Σ13(320) boundary in copper decorated with oxygen at interstitial void 3 by r²SCAN → segregation energy per point defect -1.16 eV, grain-boundary energy γGB 0.0400 J m⁻², excess volume 0.624 Å, specific GB resistivity γ 0.744 fΩ m²